1. GaN (10-10) surface, otherwise clean, reaction OH* + H* → O* + H2(g) (elimination from an adsorbed fragment; the group's H leaves with the other site's H, and its O atom bonds to that site) at two bonded surface atoms (Ga-OH and N-H), surface cell area 1.32 nm²: r²SCAN+rVV10 length of the new O-N bond in the product 1.52 Å